Calculated properties

HSE06 (relaxed in HSE06) gives oxygen vacancy (V_O) in amorphous indium zinc oxide with In:Zn = 1:3 (sample #3, 153 atoms) (remark: a learned potential made the glass; not checked against measurements; the RPA puts such levels lower in energy) an EC − ε(+2/0) with each charge state at its lowest-energy site of -0.44 eV.